Simulation summary

## Cd2ScAsO6 in P4/mmm
PBE+U results
calculated band gap: 0.00 eV

## BiNaF2Br2 in P4mm, -1% (001) biaxial strain
DFT (PBEsol) results
mean atomic volume: 19.2 Å³ per atom

## murashkoite (FeP), +3% (001) biaxial strain
PET-OMat-S (machine-learned potential) results
strain energy Es: 22.72 meV per atom
average in-plane normal stress (+ tensile, − compressive): 9.998 GPa

## ZrGeN2 in R-3m
DFT (LDA) results
remark: doubtful: it includes the strain energy of another functional's geometry
ΔEf: -0.87 eV per atom

## PbTiO2Te in P4/mmm
DFT (r2SCAN) results
calculated density: 7.418 g/cc
mean nearest-neighbor separation: 2.361 Å
lattice parameter a: 4.094 Å
cell length c: 5.537 Å
avg. NN distance at the Te site (2 neighbors): 2.769 Å

## strontium titanium lead oxide Sr2TiPbO6 in I4/m
DFT (PBE) results
remark: doubtful
harmonic mean of the directional hole effective masses: 2.342 mₑ

## Mg2AsI in R3m, [11-20] axis strained uniaxially by -1.5%
HSE06@PBE results
calculated direct gap Eg,dir: 1.449 eV

## Al3B5N8 in Pmm2, at p = 1.5 GPa
DFT (LDA) results
calculated direct gap Eg,dir: 3.591 eV